Computed values

r2SCAN gives U2NiGa6 intermetallic (space group Fm-3m) a formation energy from the elements of -0.45 eV atom⁻¹.